transition-state theory with Eckart tunneling on ωB97M-V//ωB97X-D3(BJ) predicts that the gas-phase ligand exchange BCl3 + SiH2I2 → BCl2I + SiH2ClI (remark: not checked against measurements) has a log10 of the reaction probability per collision (100 °C, high-pressure limit) of -23.0, a log10 of the reaction probability per collision (200 °C, high-pressure limit) of -19.2, a log10 of the reaction probability per collision (300 °C, high-pressure limit) of -16.8 and a log10 of the reaction probability per collision (400 °C, high-pressure limit) of -15.0. rev-vdW-DF2 gives cyclo[C(CH2CH3)CH2CH2CHCH] adsorbed on Ru(0001) a shortest bond from adsorbate C to surface Ru of 2.14 Å, a shortest bond from adsorbate H to surface Ru of 2.00 Å, a longest C-C bond length within the adsorbate of 1.54 Å and a C-H bond length within the adsorbate of 1.14 Å. transition-state theory on RPBE//r2SCAN+rVV10 gives the reaction N-H* + N-TiCl3* → (N)2TiCl2* + HCl (later ligand exchange; following N-H* + TiCl4 → N-TiCl3* + HCl; the grafted Ti is bonded to one N and two NH of the surface) on TiN(111), with a full layer of NH in the places of the next N (0.93 nm² supercell) (remark: r2SCAN+rVV10 missed its lab check on barriers; the products lie above the transition state) a log10 of the rate constant of crossing the barrier in s⁻¹ (from an intermediate, 100 °C) of 7.6, a log10 of the rate constant of crossing the barrier in s⁻¹ (from an intermediate, 200 °C) of 8.7, a log10 of the rate constant of crossing the barrier in s⁻¹ (from an intermediate, 300 °C) of 9.4 and a log10 of the rate constant of crossing the barrier in s⁻¹ (from an intermediate, 400 °C) of 9.9. DFT (PBEsol) predicts that wurtzite GaN with Zn on 16.7% of the cation sites and Si on 16.7% of the cation sites (stress-free, one quasi-random Ga32Zn8Si8N48 cell, uniform polarization reversal through the layered hexagonal structure) (remark: the same calculation in r2SCAN+rVV10 missed its lab check; real films switch at far lower fields) has an intrinsic coercive field from the path's steepest slope (forward) of 41.9 MV/cm and an intrinsic coercive field from the path's steepest slope (backward) of 42.5 MV/cm. LAK on r2SCAN geometries gives an O atom (bonded to 1 In, 1 Ga and 2 Zn; 3.02 Å from the defect) at an O vacancy holding one H (charge -1; as H on metal; the missing O was bonded to 1 In, 1 Ga and 2 Zn; nearest metals Zn at 1.9 Å, Zn at 1.9 Å, In at 2.5 Å, Ga at 2.9 Å and In at 3.4 Å) in amorphous In-Ga-Zn oxide (In:Ga:Zn = 1:1:2) (remark: such values missed their lab check; a learned potential made the glass; it may ionize in a larger cell; metals trap two of the electrons, and in HSE06 such forms are almost never as stable as charge +1; includes a lasting rearrangement of the glass) a quadrupole coupling C_Q of ¹⁷O of 3.28 MHz. r2SCAN + Landauer transport predicts that Ta at the Σ5 [001] symmetric tilt grain boundary with (210) boundary plane in fcc Cu (substitutional at Cu site, 3.5 solute atoms/nm²) (remark: this method missed its lab check on pure metals' clean boundaries; may not be converged) has a specific resistance added to the clean boundary's of 0.534 fΩ m², a specific resistance of 0.676 fΩ m², a mean electron reflection probability of 43.9 % and a Landauer conductance per area of 0.6496 ×10¹⁵ S/m². r2SCAN meta-GGA predicts that an O vacancy that has trapped two H in amorphous In–Ga–Zn oxide of composition In:Ga:Zn = 3:1:2 (average over sites, Fermi energy at the conduction band bottom, with respect to ½O2 and ½H2) (remark: a learned potential made the glass; not checked against measurements) has a formation energy (charge +2) of 1.98 eV and a formation energy (charge 0) of 3.99 eV. ωB97M-V/SMD//B3LYP-D4 with no outer waters predicts that SiO2F2²⁻ (aq) (tetrahedral geometry, singlet state) has a HOMO energy of -8.881 eV, a LUMO energy (may be a diffuse state) of 0.983 eV, a continuum solvation energy of -978.4 kJ/mol and a dipole moment (about the center of mass) of 5.22 D. transition-state theory on CCSD(T)//PBE0-D3(BJ) predicts that the gas-phase reaction SnBr4 + NH3 → SnBr3(NH2) + HBr (remark: not checked against measurements; the saddle lies below the separated products; the barrier from the reactants' complex may be much higher) has a log10 of the rate per molecule in s⁻¹ under 100 Pa of the co-reactant (200 °C) of -4.7, a log10 of the rate per molecule in s⁻¹ under 100 Pa of the co-reactant (300 °C) of -3.3 and a log10 of the rate per molecule in s⁻¹ under 100 Pa of the co-reactant (400 °C) of -2.3. RPBE-D3//r2SCAN+rVV10 predicts that AsCl3 on α-cristobalite SiO2(101) with 4.9 single silanols per nm² (0.61 intact molecules per nm²) (remark: the same calculation in r2SCAN+rVV10 missed its lab check) has an adsorption energy (negative if bound) of -0.45 eV. RPBE-D3//r2SCAN+rVV10 predicts that GaMe3 adsorbed on Si0.5Ge0.5(100)-(2×1), with one H on each dimer atom (coverage 0.82 per nm², reacted: split into GaC2H6 (on Ge) and CH3 (on Si), 1 Ga-C bond opened) (remark: not checked against measurements; one random arrangement of the alloy; other products may be lower) has a reactive adsorption energy from the gas (negative if exothermic) of -0.77 eV. r2SCAN meta-GGA predicts that P_Sc substitutional defect at the coincidence-site interface of Al3Sc(111) and TiN(111), the latter Ti-terminated (substitutional on Sc (1.3 Å from the interface plane, one solute per 0.87 nm²), 1:4 commensurate cells, misorientation 0°, TiN strains -3.4% and -3.4%) (remark: not checked against measurements; an idealized interface, with no sites tried inside the TiN) has a segregation energy from a substitutional site in bulk Al3Sc (negative if bound) of -2.00 eV. ωB97M-V//ωB97X-D3(BJ) gives the gas-phase dissociation HfH(vinyl)3⁻ (rearranged) → Hf(vinyl)3⁻ + H (remark: not checked against measurements) a dissociation energy at 0 K of 3.35 eV. r2SCAN meta-GGA gives an O atom (bonded to 4 In; 2.93 Å from the defect) at interstitial H (charge +1; as a hydroxyl; nearest metals In at 2.6 Å, In at 2.6 Å, In at 2.6 Å, In at 3.1 Å and In at 3.5 Å) in amorphous In2O3 (remark: not checked against measurements; a learned potential made the glass; without the cell's charged background, about 0.2 eV higher per unit of positive charge; with the core hole its sign may differ) an initial-state O 1s binding-energy shift (relative to its element's mean in the defect-free film) of 0.16 eV and an initial-state O 1s binding-energy shift (relative to the same atom without the defect) of 0.27 eV. PBEsol (partly with r2SCAN force constants) + T-matrix and Boltzmann transport gives Ag_{Mg} in MgO (N_defect = 1e20 cm^-3, charge state -1, free-carrier scattering omitted) (remark: the same calculation in r2SCAN missed its lab check on dopants that give free carriers; the defect's scattering is probably a little low) a mean phonon-defect scattering rate (2 THz) of 4.0 ns⁻¹, a mean phonon-defect scattering rate (3 THz) of 430 ns⁻¹, a mean phonon-defect scattering rate (4 THz) of 64 ns⁻¹, a mean phonon-defect scattering rate (6 THz) of 40 ns⁻¹, a mean phonon-defect scattering rate (8 THz) of 94 ns⁻¹ and a mean phonon-defect scattering rate (12 THz) of 170 ns⁻¹. CCSD(T)//ωB97X-D3(BJ) gives OsO2F → OsO2 + F (gas phase) (remark: not checked against measurements; some of this molecule's thresholds have a large triples correction) a bond dissociation energy at 0 K of 4.97 eV.